Computed values

Crystal  Symmetry  experiment  Functional  Remark  Theoretical optical gap E_opt from G_0W_0 plus the Bethe-Salpeter equation [eV]
PbI2 (lead(II) iodide)  R3m, no. 160  PbI2 (hexagonal, P-3m1): band gap = 2.3 eV (300 K, direct)  G0W0 with the Bethe-Salpeter equation (from r2SCAN)  estimated for the indirect exciton, with the direct one at 3.50 eV  3.23
LiCd7PdRh15O32  R3m  -  G0W0 with the Wannier-Mott model (from r2SCAN)  with the binding by the Wannier-Mott model  0.88